Calculated properties

Crystal & Space group & Theory & DOS within ~0.2 eV of E$_{F}$ [states/eV per atom] \\
\hline
Pd2AuAg2In2 & C2/m & HSE03 & 0.270 \\